Relaxed structures from a DFT study of SiH3N(CH3)2 adsorbed on Si-terminated C54-TiSi2(111) precovered with 8.8 Br per nm²

They can include metastable forms and reference structures, such as a clean host or a free molecule. Learned potentials proposed many of the starting structures, and made any amorphous part.

A slab (Br12C2H9NSi49Ti24), relaxed in rev-vdW-DF2 with the first 30 atoms held:
97
Lattice="11.8869 0 0 -3.2621 11.4608 0 0 0 27.5" pbc="T T F"
Si 0.07 2.651 6
Si 6.014 2.651 6
Si 2.945 6.471 6
Si 8.889 6.471 6
Si -0.123 10.292 6
Si 5.82 10.292 6
Si 3.042 1.896 6.934
Si 8.986 1.896 6.934
Si -0.026 5.716 6.934
Si 5.917 5.716 6.934
Si 2.849 9.536 6.934
Si 8.792 9.536 6.934
Ti 5.072 0.384 7.256
Ti 11.016 0.384 7.256
Ti 2.004 4.204 7.256
Ti 7.947 4.204 7.256
Ti -1.065 8.024 7.256
Ti 4.879 8.024 7.256
Ti -0.968 3.448 8.19
Ti 4.975 3.448 8.19
Ti 1.907 7.269 8.19
Ti 7.85 7.269 8.19
Ti -1.162 11.089 8.19
Ti 4.782 11.089 8.19
Si 1.062 1.936 8.512
Si 7.005 1.936 8.512
Si 3.937 5.757 8.512
Si 9.88 5.757 8.512
Si 0.868 9.577 8.512
Si 6.812 9.577 8.512
Si 3.975 1.203 9.405
Si 0.867 5.006 9.449
Si 6.835 5.067 9.41
Si 3.82 8.862 9.422
Si 9.93 1.259 9.477
Si -2.11 8.871 9.455
Si 2.864 3.476 9.693
Si 8.851 3.521 9.701
Si -0.129 7.322 9.735
Si 5.775 7.304 9.744
Si 2.701 11.121 9.695
Si 8.667 11.124 9.695
Si 5.997 2.765 10.506
Si 5.781 10.463 10.505
Si 2.879 6.495 10.595
Si 8.862 6.596 10.564
Si -0.143 10.319 10.641
Si 0.003 2.623 10.719
Ti 1.911 8.811 11.043
Ti 7.741 8.849 11.035
Ti 2.046 1.154 11.076
Ti 7.851 1.182 11.12
Ti -1.09 4.981 11.189
Ti 4.935 4.971 11.173
Ti 10.949 0.312 11.947
Si 4.019 2.63 11.948
Ti 5.001 0.311 11.959
Ti 1.872 4.191 11.978
Ti 7.83 4.152 11.968
Si 0.855 6.534 11.958
Ti -1.111 8.051 12.033
Si 9.84 2.604 12.053
Si 6.955 6.573 12.092
Ti 4.675 7.839 12.103
Si -2.14 10.327 12.195
Si 3.85 10.344 12.203
Si 6.214 9.758 12.937
Si 9.14 6.122 13.018
Si 6.107 2.582 13.104
Si 8.816 0.618 13.376
Si 0.041 10.323 13.368
Br 3.836 5.657 13.465
Si 1.311 8.259 13.476
Br 2.326 2.303 13.744
Br -0.116 4.361 13.685
Br -3.203 11.375 14.307
Br 2.846 10.931 14.385
Br 8.504 4.405 14.64
Br -2.071 7.692 14.625
Br 5.668 8.324 14.755
Br 5.579 2.819 15.359
Br 8.989 1.02 15.593
Br 1.663 7.468 15.551
Br -0.254 10.627 15.677
H 7.68 6.514 16.834
H 7.959 8.926 17.012
H 6.225 5.737 17.501
C 6.966 6.53 17.676
N 6.315 7.83 17.75
H 6.708 9.9 17.825
H 3.917 6.833 17.86
C 7.248 8.942 17.858
H 4.161 9.288 17.946
Si 4.71 7.976 18.396
H 7.53 6.284 18.598
H 7.841 8.907 18.794
H 4.643 7.93 19.896

A slab (Br12C2H9NSi49Ti24), relaxed in rev-vdW-DF2 with the first 30 atoms held:
97
Lattice="11.8869 0 0 -3.2621 11.4608 0 0 0 27.5" pbc="T T F"
Si 0.07 2.651 6
Si 6.014 2.651 6
Si 2.945 6.471 6
Si 8.889 6.471 6
Si -0.123 10.292 6
Si 5.82 10.292 6
Si 3.042 1.896 6.934
Si 8.986 1.896 6.934
Si -0.026 5.716 6.934
Si 5.917 5.716 6.934
Si 2.849 9.536 6.934
Si 8.792 9.536 6.934
Ti 5.072 0.384 7.256
Ti 11.016 0.384 7.256
Ti 2.004 4.204 7.256
Ti 7.947 4.204 7.256
Ti -1.065 8.024 7.256
Ti 4.879 8.024 7.256
Ti -0.968 3.448 8.19
Ti 4.975 3.448 8.19
Ti 1.907 7.269 8.19
Ti 7.85 7.269 8.19
Ti -1.162 11.089 8.19
Ti 4.782 11.089 8.19
Si 1.062 1.936 8.512
Si 7.005 1.936 8.512
Si 3.937 5.757 8.512
Si 9.88 5.757 8.512
Si 0.868 9.577 8.512
Si 6.812 9.577 8.512
Si 3.977 1.236 9.438
Si 9.93 1.219 9.422
Si 0.93 5.037 9.404
Si 6.85 5.012 9.421
Si -2.138 8.802 9.422
Si 3.813 8.891 9.424
Si 2.907 3.489 9.723
Si 8.851 3.474 9.71
Si -0.21 7.288 9.674
Si 5.795 7.277 9.712
Si 8.644 11.094 9.655
Si 2.71 11.162 9.711
Si 2.981 6.662 10.461
Si -0.012 2.694 10.563
Si 5.946 2.695 10.645
Si 8.785 6.413 10.745
Si 5.817 10.37 10.698
Si -0.104 10.398 10.79
Ti -1.005 4.965 11.04
Ti 7.749 8.73 10.965
Ti 1.966 1.171 11.063
Ti 7.975 1.167 11.057
Ti 4.851 5.004 11.064
Ti 1.816 8.844 11.155
Ti 10.962 0.335 11.921
Si 1.015 6.577 11.887
Si 3.765 10.246 11.918
Si -2.218 10.28 11.875
Ti 5.065 0.512 11.985
Ti 1.771 4.144 12.016
Ti 7.869 4.124 11.969
Ti -1.276 7.841 11.989
Ti 4.756 7.937 11.979
Si 3.891 2.747 12.085
Si 9.986 2.658 12.215
Si 6.759 6.393 12.165
Si 3.192 6.162 12.914
Si 0.455 2.215 13.104
Si 5.828 3.321 13.234
Si 7.005 9.016 13.318
Si 8.531 7.152 13.519
Br 7.323 0.42 13.63
Br -0.577 5.767 13.632
Si 1.119 9.4 13.564
Br 8.961 3.47 14.316
Br -1.267 9.237 14.289
Br 4.12 0.181 14.449
Br 7.291 11.06 14.431
Br 5.17 8.315 14.576
Br 2.566 4.682 14.654
Br 0.685 1.987 15.412
Br 5.673 3.375 15.532
Br 1.853 8.408 15.495
Br 8.521 6.803 15.815
H 8.794 1.214 16.738
H 3.585 11.165 16.828
Si 8.094 0.151 17.516
H 7.917 9.64 17.548
N 5.895 10.242 17.607
H 7.658 11.404 17.58
H 5.971 8.134 17.679
H 4.331 8.833 17.742
C 7.291 10.445 17.974
C 5.369 8.969 18.08
H 7.707 0.729 18.849
H 7.445 10.443 19.072
H 5.383 8.887 19.186

A slab (Br12C2H9NSi49Ti24), relaxed in rev-vdW-DF2 with the first 30 atoms held:
97
Lattice="11.8869 0 0 -3.2621 11.4608 0 0 0 27.5" pbc="T T F"
Si 0.07 2.651 6
Si 6.014 2.651 6
Si 2.945 6.471 6
Si 8.889 6.471 6
Si -0.123 10.292 6
Si 5.82 10.292 6
Si 3.042 1.896 6.934
Si 8.986 1.896 6.934
Si -0.026 5.716 6.934
Si 5.917 5.716 6.934
Si 2.849 9.536 6.934
Si 8.792 9.536 6.934
Ti 5.072 0.384 7.256
Ti 11.016 0.384 7.256
Ti 2.004 4.204 7.256
Ti 7.947 4.204 7.256
Ti -1.065 8.024 7.256
Ti 4.879 8.024 7.256
Ti -0.968 3.448 8.19
Ti 4.975 3.448 8.19
Ti 1.907 7.269 8.19
Ti 7.85 7.269 8.19
Ti -1.162 11.089 8.19
Ti 4.782 11.089 8.19
Si 1.062 1.936 8.512
Si 7.005 1.936 8.512
Si 3.937 5.757 8.512
Si 9.88 5.757 8.512
Si 0.868 9.577 8.512
Si 6.812 9.577 8.512
Si 3.987 1.236 9.427
Si 9.915 1.185 9.421
Si 6.814 5.078 9.44
Si -2.187 8.873 9.416
Si 3.766 8.878 9.418
Si 0.886 5.019 9.454
Si 8.77 3.511 9.635
Si 2.869 3.478 9.693
Si -0.191 7.321 9.661
Si 5.773 7.345 9.748
Si 2.699 11.125 9.668
Si 8.646 11.14 9.763
Si 5.951 2.737 10.547
Si 8.801 6.489 10.492
Si -0.199 10.35 10.46
Si 2.957 6.567 10.599
Si 0.055 2.624 10.671
Si 5.827 10.308 10.679
Ti 7.886 1.121 10.996
Ti 1.833 8.827 11.146
Ti 7.83 8.756 11.129
Ti 2.081 1.123 11.187
Ti -1.082 4.96 11.152
Ti 4.903 5.013 11.203
Si 9.786 2.603 11.711
Ti 5.054 0.487 11.923
Si 0.908 6.516 11.866
Si 3.961 2.736 11.997
Ti 1.79 4.136 11.964
Ti 7.845 4.152 11.991
Ti -1.093 8.032 11.978
Ti 4.774 8.038 12.039
Si 3.747 10.395 11.97
Ti 10.85 0.347 12.087
Si -2.209 10.326 12.248
Si 6.762 6.49 12.285
Si 0.119 10.171 12.778
Si 9.056 6.401 12.872
Si 6.005 2.761 13.163
Si 3.325 5.688 13.272
Si 5.577 10.827 13.311
Br 1.995 2.121 13.719
Br -0.209 4.449 13.72
Br 2.721 8.124 13.665
Si 10.75 2.171 14.197
Br 6.101 7.646 14.386
Br 8.694 10.629 14.441
Br -0.497 7.795 14.547
Br 8.687 3.344 14.556
Br 1.229 11.217 14.562
H 8.86 6.288 14.889
Br 5.588 2.811 15.443
Br 3.293 5.41 15.541
Br 4.99 11.036 15.526
Br -0.574 2.061 16.397
Si 9.063 6.513 16.434
H 8.92 7.986 16.601
H -1.495 5.923 16.741
H 5.813 5.716 17.223
H 6.544 7.333 17.42
H 7.439 3.671 17.537
N 7.93 5.742 17.462
C 6.608 6.283 17.74
H 9.162 4.06 17.788
C 8.136 4.4 17.987
H 6.406 6.242 18.826
H 7.975 4.396 19.08

A slab (Br12C2H9NSi49Ti24), relaxed in rev-vdW-DF2 with the first 30 atoms held:
97
Lattice="11.8869 0 0 -3.2621 11.4608 0 0 0 27.5" pbc="T T F"
Si 0.07 2.651 6
Si 6.014 2.651 6
Si 2.945 6.471 6
Si 8.889 6.471 6
Si -0.123 10.292 6
Si 5.82 10.292 6
Si 3.042 1.896 6.934
Si 8.986 1.896 6.934
Si -0.026 5.716 6.934
Si 5.917 5.716 6.934
Si 2.849 9.536 6.934
Si 8.792 9.536 6.934
Ti 5.072 0.384 7.256
Ti 11.016 0.384 7.256
Ti 2.004 4.204 7.256
Ti 7.947 4.204 7.256
Ti -1.065 8.024 7.256
Ti 4.879 8.024 7.256
Ti -0.968 3.448 8.19
Ti 4.975 3.448 8.19
Ti 1.907 7.269 8.19
Ti 7.85 7.269 8.19
Ti -1.162 11.089 8.19
Ti 4.782 11.089 8.19
Si 1.062 1.936 8.512
Si 7.005 1.936 8.512
Si 3.937 5.757 8.512
Si 9.88 5.757 8.512
Si 0.868 9.577 8.512
Si 6.812 9.577 8.512
Si 3.977 1.236 9.438
Si 9.93 1.219 9.422
Si 0.93 5.037 9.404
Si 6.85 5.012 9.421
Si -2.138 8.802 9.422
Si 3.814 8.891 9.424
Si 2.907 3.489 9.723
Si 8.851 3.474 9.71
Si -0.21 7.288 9.674
Si 5.795 7.277 9.712
Si 8.644 11.094 9.655
Si 2.71 11.162 9.711
Si 2.981 6.662 10.461
Si -0.012 2.693 10.563
Si 5.946 2.695 10.645
Si 8.786 6.413 10.745
Si 5.817 10.37 10.698
Si -0.104 10.398 10.79
Ti -1.005 4.965 11.04
Ti 7.749 8.729 10.964
Ti 1.966 1.171 11.063
Ti 7.974 1.167 11.058
Ti 4.851 5.003 11.064
Ti 1.816 8.844 11.155
Ti 10.962 0.335 11.921
Si 1.015 6.576 11.886
Si 3.765 10.246 11.918
Si -2.218 10.279 11.874
Ti 5.065 0.512 11.985
Ti 1.77 4.144 12.016
Ti 7.87 4.123 11.97
Ti -1.276 7.84 11.989
Ti 4.756 7.936 11.98
Si 3.891 2.747 12.085
Si 9.986 2.657 12.216
Si 6.759 6.393 12.165
Si 3.192 6.161 12.914
Si 0.455 2.214 13.104
Si 5.829 3.32 13.234
Si 7.005 9.013 13.318
Si 8.532 7.149 13.518
Br 7.323 0.419 13.631
Br -0.575 5.764 13.631
Si 1.119 9.399 13.563
Br 8.962 3.467 14.317
Br -1.267 9.236 14.289
Br 4.12 0.18 14.45
Br 7.29 11.059 14.43
Br 5.171 8.312 14.576
Br 2.567 4.681 14.654
Br 0.686 1.985 15.412
Br 5.674 3.373 15.532
Br 1.853 8.406 15.494
Br 8.523 6.795 15.814
H 8.802 1.171 16.745
H 3.587 11.131 16.844
Si 8.104 0.107 17.525
H 7.918 9.583 17.517
N 5.899 10.194 17.602
H 7.667 11.349 17.563
H 5.963 8.085 17.665
H 4.328 8.794 17.752
C 7.3 10.388 17.955
C 5.371 8.922 18.077
H 7.73 0.682 18.863
H 7.466 10.378 19.051
H 5.399 8.836 19.183

A slab (Br12C2H9NSi49Ti24), relaxed in rev-vdW-DF2 with the first 30 atoms held:
97
Lattice="11.8869 0 0 -3.2621 11.4608 0 0 0 27.5" pbc="T T F"
Si 0.07 2.651 6
Si 6.014 2.651 6
Si 2.945 6.471 6
Si 8.889 6.471 6
Si -0.123 10.292 6
Si 5.82 10.292 6
Si 3.042 1.896 6.934
Si 8.986 1.896 6.934
Si -0.026 5.716 6.934
Si 5.917 5.716 6.934
Si 2.849 9.536 6.934
Si 8.792 9.536 6.934
Ti 5.072 0.384 7.256
Ti 11.016 0.384 7.256
Ti 2.004 4.204 7.256
Ti 7.947 4.204 7.256
Ti -1.065 8.024 7.256
Ti 4.879 8.024 7.256
Ti -0.968 3.448 8.19
Ti 4.975 3.448 8.19
Ti 1.907 7.269 8.19
Ti 7.85 7.269 8.19
Ti -1.162 11.089 8.19
Ti 4.782 11.089 8.19
Si 1.062 1.936 8.512
Si 7.005 1.936 8.512
Si 3.937 5.757 8.512
Si 9.88 5.757 8.512
Si 0.868 9.577 8.512
Si 6.812 9.577 8.512
Si 3.978 1.236 9.438
Si 9.929 1.217 9.425
Si 0.932 5.038 9.405
Si 6.851 5.012 9.421
Si -2.138 8.802 9.422
Si 3.817 8.893 9.427
Si 2.907 3.489 9.721
Si 8.851 3.473 9.71
Si -0.21 7.287 9.672
Si 5.796 7.276 9.713
Si 8.644 11.093 9.657
Si 2.711 11.161 9.712
Si 2.983 6.665 10.461
Si -0.015 2.692 10.561
Si 5.947 2.696 10.645
Si 8.786 6.414 10.746
Si 5.814 10.37 10.7
Si -0.109 10.397 10.785
Ti -1.006 4.964 11.038
Ti 7.748 8.73 10.966
Ti 1.966 1.171 11.06
Ti 7.973 1.167 11.062
Ti 4.853 5.005 11.061
Ti 1.814 8.848 11.153
Ti 10.959 0.332 11.923
Si 1.017 6.581 11.884
Si 3.766 10.245 11.929
Si -2.221 10.28 11.876
Ti 5.061 0.512 11.982
Ti 1.769 4.146 12.011
Ti 7.875 4.123 11.97
Ti -1.275 7.84 11.988
Ti 4.758 7.936 11.983
Si 3.892 2.754 12.082
Si 9.988 2.655 12.219
Si 6.761 6.391 12.167
Si 3.196 6.155 12.911
Si 0.461 2.209 13.094
Si 5.826 3.34 13.228
Si 7.008 8.999 13.325
Si 8.539 7.141 13.523
Si 1.11 9.432 13.548
Br 7.305 0.418 13.647
Br -0.573 5.761 13.626
Br 8.968 3.464 14.324
Br -1.253 9.22 14.296
Br 4.076 0.218 14.428
Br 7.283 11.046 14.452
Br 5.187 8.278 14.598
Br 2.541 4.695 14.651
Br 0.726 1.955 15.386
Br 5.66 3.421 15.528
Br 1.894 8.494 15.481
Br 8.544 6.782 15.815
H 0.18 6.23 16.944
H 3.984 5.361 17.503
H 2.742 6.633 17.631
H -0.462 3.963 17.662
H 3.316 2.997 17.849
N 2.035 4.67 17.932
Si 0.37 5.16 17.967
C 3.079 5.675 18.054
H 1.631 2.636 18.306
C 2.445 3.363 18.423
H 3.373 5.852 19.109
H -0.069 5.722 19.291
H 2.736 3.389 19.493

A slab (Br12C2H9NSi49Ti24), relaxed in rev-vdW-DF2 with the first 30 atoms held:
97
Lattice="11.8869 0 0 -3.2621 11.4608 0 0 0 27.5" pbc="T T F"
Si 0.07 2.651 6
Si 6.014 2.651 6
Si 2.945 6.471 6
Si 8.889 6.471 6
Si -0.123 10.292 6
Si 5.82 10.292 6
Si 3.042 1.896 6.934
Si 8.986 1.896 6.934
Si -0.026 5.716 6.934
Si 5.917 5.716 6.934
Si 2.848 9.536 6.934
Si 8.792 9.536 6.934
Ti 5.072 0.384 7.256
Ti 11.016 0.384 7.256
Ti 2.004 4.204 7.256
Ti 7.947 4.204 7.256
Ti -1.065 8.024 7.256
Ti 4.878 8.024 7.256
Ti -0.968 3.448 8.19
Ti 4.975 3.448 8.19
Ti 1.907 7.269 8.19
Ti 7.85 7.269 8.19
Ti -1.162 11.089 8.19
Ti 4.782 11.089 8.19
Si 1.062 1.936 8.512
Si 7.005 1.936 8.512
Si 3.937 5.757 8.512
Si 9.88 5.757 8.512
Si 0.868 9.577 8.512
Si 6.812 9.577 8.512
Si 3.977 1.236 9.438
Si 9.93 1.219 9.422
Si 0.93 5.037 9.404
Si 6.85 5.012 9.421
Si -2.138 8.802 9.422
Si 3.814 8.891 9.424
Si 2.907 3.489 9.723
Si 8.851 3.474 9.709
Si -0.21 7.288 9.674
Si 5.795 7.277 9.712
Si 8.644 11.094 9.656
Si 2.71 11.162 9.71
Si 2.981 6.662 10.461
Si -0.012 2.694 10.563
Si 5.946 2.695 10.645
Si 8.785 6.413 10.745
Si 5.817 10.37 10.698
Si -0.105 10.398 10.79
Ti -1.005 4.965 11.04
Ti 7.749 8.73 10.965
Ti 1.965 1.171 11.063
Ti 7.974 1.167 11.057
Ti 4.851 5.004 11.064
Ti 1.815 8.844 11.154
Ti 10.961 0.335 11.921
Si 1.014 6.576 11.887
Si 3.765 10.246 11.917
Si -2.219 10.28 11.876
Ti 5.064 0.512 11.984
Ti 1.771 4.144 12.016
Ti 7.869 4.123 11.969
Ti -1.276 7.841 11.989
Ti 4.756 7.937 11.98
Si 3.891 2.747 12.085
Si 9.986 2.658 12.215
Si 6.759 6.393 12.165
Si 3.191 6.161 12.914
Si 0.454 2.216 13.104
Si 5.828 3.322 13.233
Si 7.003 9.017 13.318
Si 8.53 7.153 13.519
Br 7.322 0.421 13.628
Br -0.578 5.768 13.632
Si 1.118 9.4 13.562
Br 8.961 3.471 14.315
Br -1.269 9.239 14.288
Br 4.12 0.181 14.449
Br 7.287 11.061 14.431
Br 5.17 8.313 14.577
Br 2.565 4.681 14.654
Br 0.682 1.988 15.412
Br 5.672 3.376 15.532
Br 1.85 8.406 15.493
Br 8.519 6.804 15.815
H 8.749 1.226 16.713
H 3.528 11.192 16.823
Si 8.042 0.177 17.504
H 7.85 9.643 17.546
N 5.832 10.261 17.607
H 7.604 11.41 17.571
H 5.89 8.152 17.688
H 4.256 8.867 17.754
C 7.231 10.455 17.97
C 5.297 8.994 18.088
H 7.662 0.772 18.831
H 7.387 10.456 19.068
H 5.314 8.917 19.194
